Q: What does r2SCAN with HSE06 band edges give for a Vac_O center in Ag₂Ti₄O₉ (No. 12) (4i site at (0.48, 0, 0.14), in equilibrium with the host's decomposition products)?
A: The energy of defect formation with the Fermi level at the gap centre is 3.34 eV.

Q: What does r2SCAN+rVV10 give for CdAlSbSe (112̄0) (No. 160) (CdAlSbSe termination above CdAlSbSe, from the bulk band edges)?
A: The E_vac − E_CBM is 4.33 eV.

Task: estimate the r2SCAN+rVV10 result for Ba₃SiS₅ (100) (No. 62) (Ba termination above S and 2 S).
Answer: outward relaxation of surface Ba atoms relative to the slab center -0.35 Å

Q: What does r2SCAN give for As on Si's site next to vanadium (V, which isn't a vacancy) on Si's site in 4H-SiC (P63mc)?
A: The binding energy of the complex ((As_Si–V_Si)•• from As_Si• + V_Si•, > 0 is attractive) is -0.45 eV, the binding energy of the complex ((As_Si–V_Si)• from As_Si• + V_Si×, > 0 is attractive) is 0.05 eV and the binding energy of the complex ((As_Si–V_Si)× from As_Si• + V_Si′, > 0 is attractive) is 0.48 eV.

Q: What does r2SCAN with HSE06 band edges give for a N_O center in BaMo₄O₈(PO₄)₂ (No. 121) (8i Wyckoff site with reduced coordinates (0.13, 0.13, 0.59))?
A: The zero-phonon transition energy for electron capture by the q = 0 defect is 1.23 eV, the Franck–Condon shift for electron capture at charge 0 is 0.70 eV, the average phonon energy for electron capture in charge state 0 is 74 meV, the HR factor S, lower limit (e⁻ capture, charge state 0) is 9.4 and the classical nonradiative multiphonon (NMP) barrier for electron capture in charge state 0 is 0.10 eV.

Task: estimate the PBE0 result for Sr on Hf's site next to Zr on Hf's site in monoclinic HfO2 (P21/c) (remark: the host may rearrange around Sr_Hf–Zr_Hf(+2); the host may rearrange around Sr_Hf–Zr_Hf(+1)).
Answer: trap level Et − Ev (2+/+) 0.66 eV

Q: What does r2SCAN give for Ag₂Al₂Se₃S (201̄) (No. 5) (Se termination above Al, from the bulk band edges)?
A: The IP is 6.16 eV.

Q: What does r2SCAN+rVV10 give for Ga₂SiTe (101) (No. 122) (a half-occupied layer of Ga termination above Te, from the bulk band edges)?
A: The E_vac − E_CBM is 3.71 eV.

Q: What does r2SCAN give for the dilute limit of Si doping in Ni₃Sn₄ (No. 12) (remark: it replaces Sn; with a chemical potential of 0.0 eV for the replaced atom)?
A: The solution energy relative to the elemental solute is 0.17 eV.

Q: What does r2SCAN+rVV10 with HSE06 band edges give for V on Ga's site in Ag2GaAlTe4 (I-4) (in the growth that favours it most)?
A: The energy of formation for net charge +2 with the electron chemical potential at the VBM is 1.36 eV, the energy of formation for net charge +1 with the electron chemical potential at the VBM is 0.80 eV, the energy of formation for net charge 0 with the electron chemical potential at the VBM is 0.82 eV, the energy of formation for net charge -1 with the electron chemical potential at the VBM is 2.06 eV and the energy of formation for net charge -2 with the electron chemical potential at the VBM is 4.53 eV.

Task: estimate the r2SCAN result for GdCoC (101) (No. 131) (Co termination above Gd and, on the other side, Gd termination above CoC₂).
Answer: mean specific surface energy 1.77 J/m² and average tensile surface stress (τ11 + τ22)/2 1.3 N/m

Task: estimate the DD-RSH-CAM result for a Vac_O center in KNb₃O₈ (No. 63) (8f site at (0, 0.3, 0.59)) (remark: further charges may be stable).
Answer: trap level Et − Ev (2+/0) 4.81 eV and trap depth Ec − Et (2+/0) 0.88 eV